First-principles data

Crystal & Symmetry & System & Theory & Remark & Result \\
\hline
Zn3O4 & Fd-3m & - & GGA-PBEsol & - & N(E) within ~0.4 eV of E_F 0.813 states/eV per atom; Voigt–Reuss–Hill shear modulus 45.69 GPa; Young's modulus (Voigt–Reuss–Hill average) 125.6 GPa; second-order elastic constant C11 205.5 GPa; second-order elastic constant C12 148.4 GPa; second-order elastic constant C44 62.65 GPa \\
TiScN2 & P4mm & - & GGA-PBEsol & - & N(E) within ~0.4 eV of E_F 0.282 states/eV per atom; E_rel (reference: P4/mmm ordering, 22% unlike pairs) -1.209 meV/atom \\
SbB5N6 & R32 & constrained to the AlB5N6 lattice & PBE+D3(BJ) & doubtful & N(E) within ~0.4 eV of E_F 0.377 states/eV per atom \\
RhPtPb4 & Cmme & - & r²SCAN & doubtful & N(E) within ~0.4 eV of E_F 0.480 states/eV per atom \\
Ge2InSbTe5 & P-3m1 & - & rev-vdW-DF2 & - & N(E) within ~0.4 eV of E_F 0.234 states/eV per atom \\
W2Nb2S7Se & P3m1 & +3% [1-100] uniaxial strain, lateral dimensions fixed & DFT-LDA & doubtful & N(E) within ~0.4 eV of E_F 0.359 states/eV per atom \\
Co8SiGe3 & Imm2 & at 16 GPa & GGA-PBEsol & - & N(E) within ~0.4 eV of E_F 1.051 states/eV per atom \\
CsOs2O6 & Fd-3m & at 9 GPa & GGA-PBEsol & - & N(E) within ~0.4 eV of E_F 0.556 states/eV per atom \\
ScBN2 & P-6m2 & constrained to the AlBN2 lattice & r2SCAN+rVV10 & doubtful & N(E) within ~0.4 eV of E_F 0.327 states/eV per atom \\
TiZr2HfSe8 & R3m & - & GGA-PBEsol & - & N(E) within ~0.4 eV of E_F 0.430 states/eV per atom \\
LaPt2B & P6222 & - & GGA-PBEsol & - & N(E) within ~0.4 eV of E_F 0.328 states/eV per atom \\
Ta2HfC3 & P2/m & - & LAK & - & N(E) within ~0.4 eV of E_F 0.258 states/eV per atom \\
Nb6TaC7 & P-6m2 & - & GGA-PBE & - & N(E) within ~0.4 eV of E_F 0.760 states/eV per atom \\
LiCdGa2 & P2/m & - & DFT-LDA & - & N(E) within ~0.4 eV of E_F 0.338 states/eV per atom \\
NbHf3O8 & Amm2 & - & SCAN & - & N(E) within ~0.4 eV of E_F 0.333 states/eV per atom \\
GeSi14C & P3m1 & uniaxial strain ∥ [11-20]: -0.8% & GFN1-xTB (tight binding) & doubtful: this method may have relaxed the cell to another structure than the given one & N(E) within ~0.4 eV of E_F 0.111 states/eV per atom; strain energy E_s -8.018 meV/atom; applied uniaxial stress (σ > 0 for tension) 0.595 GPa \\
Zr10SiAsSb6 & P-31m & - & DFT-LDA & - & N(E) within ~0.4 eV of E_F 0.495 states/eV per atom \\
MoCr2N3 & P-62c & - & r²SCAN & doubtful & N(E) within ~0.4 eV of E_F 0.400 states/eV per atom; spin polarization near E_F 80.40 %; maximum atom-resolved spin moment 2.187 Bohr magnetons \\
Mo5NbN6 & C2/m & - & GGA-PBEsol & - & N(E) within ~0.4 eV of E_F 0.438 states/eV per atom \\
Pt5SSe6Te3 & P3m1 & +1% biaxial strain in the (0001) plane & rev-vdW-DF2 & - & N(E) within ~0.4 eV of E_F 0.356 states/eV per atom; strain energy E_s 2.160 meV/atom; direction-averaged in-plane stress σ_ip (positive for tension) 1.615 GPa \\
SnPdAg2 & P3m1 & pressure: 8 GPa & optB88-vdW & - & N(E) within ~0.4 eV of E_F 0.362 states/eV per atom \\
T2-V5B2Si & - & +2% (001) biaxial strain & GGA-PBEsol & - & N(E) within ~0.4 eV of E_F 0.510 states/eV per atom; strain energy E_s 13.92 meV/atom; direction-averaged in-plane stress σ_ip (positive for tension) 9.912 GPa \\
K2Cs & P63/mmc & -3% (0001) biaxial strain & DFT-LDA & - & N(E) within ~0.4 eV of E_F 0.816 states/eV per atom; direction-averaged in-plane stress σ_ip (positive for tension) -0.266 GPa \\
RuCo3Si8 & Cmmm & -2.25% biaxial strain in the (001) plane & GGA-PBEsol & - & N(E) within ~0.4 eV of E_F 0.381 states/eV per atom; direction-averaged in-plane stress σ_ip (positive for tension) -6.734 GPa \\
Pt2SnSb2Te6 & R3m & -1% (0001) biaxial strain & r2SCAN+rVV10 & - & N(E) within ~0.4 eV of E_F 0.440 states/eV per atom \\
Mo2W2SeTe7 & Pm & -2% (001) biaxial strain & PBE+D3(BJ) & - & N(E) within ~0.4 eV of E_F 0.314 states/eV per atom; strain energy E_s 8.021 meV/atom; direction-averaged in-plane stress σ_ip (positive for tension) -2.875 GPa \\
Al8Cu2Ni5Ir & Cmmm & uniaxial strain ∥ [100]: +2.4% & GGA-PBE & - & N(E) within ~0.4 eV of E_F 0.366 states/eV per atom \\
NbTa3Hf2C6 & Cm & - & GGA-PBE & - & N(E) within ~0.4 eV of E_F 0.299 states/eV per atom \\
MoW2TaS8 & Pmm2 & uniaxial strain ∥ [100]: +2.4% & DFT-LDA & - & N(E) within ~0.4 eV of E_F 0.220 states/eV per atom \\
Mn2OS & R-3m & ferromagnetic & GGA-PBEsol & - & N(E) within ~0.4 eV of E_F 0.566 states/eV per atom; spin polarization near E_F -3.67 %; maximum atom-resolved spin moment 3.775 Bohr magnetons \\
ReMoS4 & P-3m1 & pressure: 2 GPa & GGA-PBE & - & N(E) within ~0.4 eV of E_F 0.436 states/eV per atom \\
Al2CuCo2Ni & P-4m2 & - & GGA-PBEsol & - & N(E) within ~0.4 eV of E_F 1.062 states/eV per atom; spin polarization near E_F -59.09 %; maximum atom-resolved spin moment 1.550 Bohr magnetons \\